Simulation summary

r2SCAN + a Boltzmann size-effect model gives Ca2Pt2Cd (Immm) (single-crystalline, (001) top surface, I ∥ [100], specularity parameter p = 0 at all surfaces) (remark: not checked against measurements; its bulk resistivity comes from a calculation that missed its lab check) a resistivity at 295 K for a film thickness of 5 nm of 14.0 uOhm cm, a resistivity at 295 K for a film thickness of 10 nm of 11.6 uOhm cm and a resistivity at 295 K for a film thickness of 20 nm of 10.2 uOhm cm. DLPNO-CCSD(T)/CBS//B3LYP-D4 plus ωB97M-V/SMD solvation predicts that the solution-phase Si-Si bond oxidation of SiF3-SiH2F (Si cluster model, oxidizer: H2O2, solvent: water) (3 additional explicit water molecules, 1 M etchant, stepwise oxidation) (remark: this method missed its lab check; the change with temperature is unreliable) has a lg(k/s⁻¹) per bond from Eyring theory at 80 °C and c(etchant) = 1 mol/L of 4.7.